Simulation summary

Al on Ti's site in a stack of amorphous Ta2O5 between TiN(001) electrodes with 5.2 more O per nm², in the electrode's outer plane at interface 1, at a site bonded to 5 N + 1 O, 8.6×10¹³ per cm² by LAK (remark: one site in one model) -> q_B(Al), the net Bader charge 2.55 e
Si(100)-(2×1) fully covered by NH2–Si–Si–H dimers, all oriented the same way within the row, etch step (*Si)2(*SiH)Si(NH2) + HF(g) → (*Si)2(*SiH)SiF + NH3(g) (HF replacing NH2), cell area 1.18 nm² by RPBE//r²SCAN+rVV10 (remark: r2SCAN+rVV10 missed its lab check on barriers) -> forward barrier from the adsorbed state 0.54 eV, relative TS energy (separated reactants = 0) 0.05 eV, reverse activation energy relative to the adsorbed products 0.98 eV
an isolated pair of neutral Na and Rb atoms, lowest electronic state found, relative to the separate atoms by scalar-relativistic Hartree-Fock (remark: not checked against measurements) -> interaction potential at an internuclear distance of 1.8 Å 6.202 eV, interaction potential at an internuclear distance of 2 Å 3.607 eV, interaction potential at an internuclear distance of 2.2 Å 2.260 eV, interaction potential at an internuclear distance of 2.4 Å 1.493 eV, interaction potential at an internuclear distance of 2.6 Å 1.004 eV, interaction potential at an internuclear distance of 2.8 Å 0.663 eV
reaction Ru(EtCp)2* → Ru(cyclo[C(CHCH3)CHCHCHCH])(EtCp)* + H* on Ru/Si-terminated CsCl-type RuSi(110) by r²SCAN+rVV10//rev-vdW-DF2 (remark: the same calculation in rev-vdW-DF2 missed its lab check) -> barrier height from the adsorbed reactant to the transition state 0.87 eV, TS energy vs. gas-phase reactant -0.20 eV
gas-phase reaction TiHCl3 → TiCl3 + H by ωB97M-V//PBE0-D3(BJ) (remark: not checked against measurements) -> reaction enthalpy for bond cleavage at 298 K 200.9 kJ/mol, ΔG_r at 298 K and 1 bar 167 kJ/mol, ΔG_r at 500 K and 1 bar 145 kJ/mol, ΔG_r at 700 K and 1 bar 122 kJ/mol
zinc-blende SiC, Ni at the Si position, [defect] = 1×10²⁰ cm⁻³, q = +2, ignoring scattering from mobile carriers by HSE06 (partly with r²SCAN force constants) + T-matrix and Boltzmann transport (remark: the same calculation in r2SCAN missed its lab check on dopants that give free carriers; the defect's scattering is probably a little low; from a small supercell, whose images affect the defect strongly) -> mean defect-induced phonon scattering rate at 2 THz 0.25 ns⁻¹, mean defect-induced phonon scattering rate at 3 THz 1.5 ns⁻¹, mean defect-induced phonon scattering rate at 4 THz 6.3 ns⁻¹, mean defect-induced phonon scattering rate at 6 THz 240 ns⁻¹, mean defect-induced phonon scattering rate at 8 THz 100 ns⁻¹, mean defect-induced phonon scattering rate at 12 THz 97 ns⁻¹
low-density amorphous structure of InGaZnO4 at 4.75 grams per cubic centimetre, O atom (neighbours Ga at 1.84 Å (which has 4 O), Ga at 1.88 Å (4 O), In at 2.25 Å (4 O)), quenched structure 3, no defects by r2SCAN (remark: not checked against measurements; a learned potential made the glass) -> O 1s BE shift (initial state only) vs. mean O BE of the defect-free film 0.55 eV
O on Se's site beside a vacancy of Se in the same plane in free-standing monolayer 2H-WSe2 by rev-vdW-DF2 (remark: not checked against measurements) -> formation energy for charge state q = 0, with μ_Se from solid Se and the other species referenced to O2 gas 0.82 eV
beta-Si3N4, Au at the Si position, μ_tot(q = +1) = 2 μB, μ_tot(q = 0) = 1 μB by HISS + one-dimensional multiphonon theory with HSE06 coupling (remark: the spin is unsure; such values missed their lab check badly, and real capture can be far faster) -> hole capture cross-section σ_p at 300 K via direct multiphonon emission, defect charge q = 0 before capture 4.6e-15 cm²
*Al(C2H5)3I → *Al(C2H5)2I + *C2H5 on the Al-terminated (110) facet of Al3Ti by r²SCAN+rVV10//rev-vdW-DF2 (remark: the same calculation in rev-vdW-DF2 missed its lab check; the saddle is mainly another motion than the bond's breaking) -> barrier height from the adsorbed reactant to the transition state 0.46 eV
reaction ZrCl2* + H* → ZrCl* + HCl* on Si-terminated ZrSi2(021) (axes c < a < b) by optB88-vdW//rev-vdW-DF2 (remark: the same calculation in rev-vdW-DF2 missed its lab check; the top lies below the separated reactants or products) -> activation barrier with respect to the separately adsorbed reactants 2.05 eV
Sc_Ga substitutional defect at the 180° DW on (21-30) in wz-GaN, IDB* wall with one kink per 2.5 unit cells, moving by kink propagation, q = 0, wall area per defect 87 Å² by r²SCAN+rVV10 (remark: not checked against measurements) -> defect–domain-wall binding energy (positive = attractive) 0.128 eV, absolute value of the defect energy difference between the two domains 0.000 eV
aqueous cleavage of the Si-N bond of Si(NH2)2F-NHSiH3 (a cluster model of silicon nitride) by water (helped by NH4⁺), with 3 extra explicit water molecules and 1 M etchant, via an associative route by ωB97M-V/SMD//B3LYP-D4 (remark: this method missed its lab check) -> relative electronic energy of the pre-reactive complex (separated reactants set to zero) -42.3 kJ/mol, electronic energy of the first transition state (Si-O bond formation) relative to the separated reactants -21.2 kJ/mol, electronic energy of formation of the first intermediate (adduct) from the isolated reactants -34.3 kJ/mol, electronic energy of the second transition state (hydrogen transfer) with respect to the isolated reactants -21.1 kJ/mol, electronic energy of the addition intermediate Int2 relative to the separated-reactant asymptote -40.1 kJ/mol, electronic energy of TS3 (2 H transfers) relative to the separated reactants -26.4 kJ/mol
substitutional Sn on the S site in freestanding 1T-SnS2 monolayer by rev-vdW-DF2 (remark: such values missed their lab check) -> acceptor level (0/-1) above E_v 1.77 eV, acceptor level (0/-1) below E_c -0.28 eV, ε(0/-1) − E_vac -5.18 eV, double acceptor level (-1/-2) above E_v 2.20 eV, double acceptor level (-1/-2) below E_c -0.72 eV, ε(-1/-2) − E_vac -4.74 eV
single Sn_Ru defect on a site 0.8 Å under the stepped (10-15) surface of Ru by rev-vdW-DF2 (remark: this method missed its lab check on pure metals) -> E_f(Sn_Ru) with μ_Sn from solid α-Sn and μ_Ru from solid Ru -1.49 eV, segregation energy E_seg with respect to the same type of site at a depth of 3.9 Å (negative if this site is favoured) -2.16 eV
H-terminated Si0.5Ge0.5(100)-(2×1) (one H per dimer atom), reaction Ge-H* + Hf(NMe2)4 → Ge-Hf(NMe2)3* + HNMe2 (Hf(NMe2)4 = tetrakis(dimethylamido)hafnium), in-plane cell area 1.22 nm², pressure of the gas 10 Pa by transition-state theory on r²SCAN+rVV10 (remark: not checked against measurements; one random arrangement of the alloy) -> Arrhenius-form activation energy for release of the gaseous product from the surface at 250 °C 0.62 eV, lg(A/s⁻¹), desorption of the gaseous product, T = 250 °C 18.1, log10 of the desorption rate constant of the gaseous product in s⁻¹ at 250 °C 12.1
a-Al2O3 with OH coverage of 7.2 nm⁻², surface Al atom (bonded to 4 O, and to O of the adsorbate; 1.8 Å below the adsorbate-free surface's top heavy atom) beside reacted CF3COOH (split into C2F3O2 (on Al) and H (on O)), surface coverage 0.90 nm⁻² by r²SCAN ΔSCF on r²SCAN+rVV10 geometries (remark: its lab check passed, but had no case like this; one small patch, and a learned potential made the glass; the surface is metastable, as it has a lower form; other products may be lower) -> Al 2p3/2 CLS relative to the substrate component 0.50 eV, initial-state term of ΔE_B(Al 2p3/2) relative to the substrate line 0.30 eV, Al 2p3/2 final-state shift vs. the substrate line 0.20 eV
Al3Sc in Pm-3m, Si on Al's site, rich limits set by the pure elements or spontaneous vacancies, ignoring other compounds by r2SCAN (remark: not checked against measurements) -> solution energy of Si under Al-rich conditions, relative to bulk Si 0.41 eV, solution energy of Si under Sc-rich conditions, relative to bulk Si -0.24 eV
monoclinic HfO2, C at the O position, O site type: 4 × Hf at mean 2.20 Å, spin polarization 1 μB at q = -1 and 0 μB at q = -2 by HISS (remark: one charge is never the lowest (negative U); the host also self-traps holes; such values missed their lab check) -> emission FWHM at 0 K for hole capture in charge state -2 0.51 eV
Mo-terminated A15 Mo3Al(100) with a flat, clean surface, smallest surface unit cell by r2SCAN -> outermost interlayer spacing change (+ expansion, − contraction) -13.3 %
decomposition of CHCCHCHC* into CCHCHC* + CH* on the Si-terminated (021) facet of TiSi2 in the C49 structure (cell axes a < c < b) by optB88-vdW//rev-vdW-DF2 (remark: the same calculation in rev-vdW-DF2 missed its lab check; the barrier may be too low, as DFT didn't follow the whole path) -> barrier height from the adsorbed reactant to the transition state 1.57 eV
an adlayer of (CH3)3CN on Mo(111), 1.2 nm² cell by rev-vdW-DF2 (remark: a forced packing, past saturation) -> eΦ at an adsorbate coverage of 5.0 per nm² 2.99 eV, mean Bader partial charge summed over each adsorbate, at 5.0 adsorbates per square nanometer -0.89 e
gaseous MoO2EtCl, name: chloro(ethyl)dioxomolybdenum by ωB97M-V//ωB97X-D3(BJ) -> C 2p contribution to the hole orbital after ionisation without geometry relaxation 53 %, O 2p contribution to the hole orbital after ionisation without geometry relaxation 16 %, Mo 4d contribution to the hole orbital after ionisation without geometry relaxation 12 %, H 1s contribution to the hole orbital after ionisation without geometry relaxation 12 %, root-mean-square orbital radius r_rms of the electron removed by vertical ionization 1.8 Å
Ga2O3 in C2/m, β-Ga2O3 structure, b < c < a, β = 104°, uniaxial tensile stress along [10-1] by RPBE -> true axial stress σ_t under 1% tensile strain 1.71 GPa, true axial stress σ_t under 2.5% tensile strain 4.06 GPa, true axial stress σ_t under 5% tensile strain 7.45 GPa, true axial stress σ_t under 6.2% tensile strain 8.75 GPa, true axial stress σ_t under 7.5% tensile strain 9.28 GPa, true axial stress σ_t under 8.1% tensile strain 9.13 GPa